First-principles data

rev-vdW-DF2 gives In substituting for Cr (site 4 of 4) in Mo4Cr4CN7 in P3m1 (25% In) (remark: doubtful) a D(E) averaged from about 0.4 eV below to about 0.4 eV above E<sub>F</sub> of 0.518 states/eV per atom.
LDA gives neutral interstitial O in Cu<sub>2</sub>Zn in I4/mmm (supercell size: 27 atoms) a D(E) averaged from about 0.4 eV below to about 0.4 eV above E<sub>F</sub> of 0.257 states/eV per atom.
PBE predicts that Au substituting for Cu (site 2 of 2) in Cu3CdAl8 in Cmmm (1 in 6) has a D(E) averaged from about 0.4 eV below to about 0.4 eV above E<sub>F</sub> of 0.266 states/eV per atom.
rev-vdW-DF2 gives a neutral C vacancy (site 3 of 4) in C<sub>4</sub>MoSi<sub>3</sub> in P3m1 (supercell size: 32 atoms) a D(E) averaged from about 0.4 eV below to about 0.4 eV above E<sub>F</sub> of 0.349 states/eV per atom.
PBEsol predicts that α-BMo has a D(E) averaged from about 0.4 eV below to about 0.4 eV above E<sub>F</sub> of 0.352 states/eV per atom.
SCAN gives Au<sub>5</sub>Sn in R32 (remark: doubtful) a D(E) averaged from about 0.4 eV below to about 0.4 eV above E<sub>F</sub> of 0.252 states/eV per atom.
LDA predicts that CrMoO<sub>6</sub>Sr<sub>2</sub> in P4/mmm (remark: not the ground state) has a D(E) averaged from about 0.4 eV below to about 0.4 eV above E<sub>F</sub> of 0.352 states/eV per atom, a spin polarization ratio near the Fermi energy of 33.56 % and a largest on-site spin moment of 1.992 μB.
LDA predicts that Sb substituting for Nb (site 1 of 2) in NbWCrN3 in P3m1 (25% Sb) has a D(E) averaged from about 0.4 eV below to about 0.4 eV above E<sub>F</sub> of 0.507 states/eV per atom, a spin polarization ratio near the Fermi energy of 9.79 %, a total magnetic moment per cell of 3.438 μB and a largest on-site spin moment of 1.802 μB.